CdMg<sub>3</sub>S<sub>4</sub> in #187; GGA-PBEsol; calculated E<sub>g</sub> (direct) 1.886 eV
ScGaAl2N4 in Pm; WC; calculated E<sub>g</sub> (direct) 3.347 eV
AlBN<sub>2</sub> in #38, at 2 GPa; HSE06@PBE; calculated E<sub>g</sub> (direct) 4.325 eV
SnSi11 in Cm; HSE (remark: doubtful: the step to a band edge, which was taken from another method's bands, may not hold here); calculated E<sub>g</sub> (direct) 0.630 eV
tin(II) sulfide (SnS), 2D sheet; HSE06@PBE; calculated E<sub>g</sub> (direct) 2.091 eV
zinc metasilicate (ZnSiO<sub>3</sub>) in #72, Ibam starting geometry; GGA-PBEsol; calculated E<sub>g</sub> (direct) 3.485 eV
SnSiO<sub>4</sub> in #65, +0.5% (010) biaxial strain; GGA-PBEsol; calculated E<sub>g</sub> (direct) 1.948 eV
AlGa<sub>7</sub>P<sub>8</sub> in #115, +1.2% (001) biaxial strain; r²SCAN+D3(BJ); calculated E<sub>g</sub> (direct) 1.651 eV
Na2BiSbO6 in R3, +0.5% biaxial strain in the (0001) plane; SCAN (remark: doubtful: the cell isn't fully relaxed); calculated E<sub>g</sub> (direct) 2.111 eV
CdPbSe<sub>2</sub> in #156; GGA-PBEsol; calculated E<sub>g</sub> (direct) 1.523 eV
ZnAlInO<sub>4</sub> in #160; HSEsol; calculated E<sub>g</sub> (direct) 3.546 eV
galena (lead sulphide), +0.5% (001) biaxial strain; GW (G0W0@PBE); calculated E<sub>g</sub> (direct) 0.850 eV; vs lab value: unstrained PbS (rocksalt, Fm-3m): smallest direct gap 0.41 eV (300 K)
Pb<sub>5</sub>S<sub>4</sub>Se in #119; B3LYP; calculated E<sub>g</sub> (direct) 1.570 eV
disodium oxide (Na<sub>2</sub>O) in #224; HSEsol; calculated E<sub>g</sub> (direct) 1.801 eV
Ga<sub>8</sub>Te<sub>3</sub>Se<sub>3</sub>S<sub>2</sub> in #6; PBE+D3; calculated E<sub>g</sub> (direct) 0.703 eV
WSnO<sub>5</sub> in #31, under biaxial strain of -4.5% in the (010) plane, other dimensions fixed; PBE0@PBE; calculated E<sub>g</sub> (direct) 3.756 eV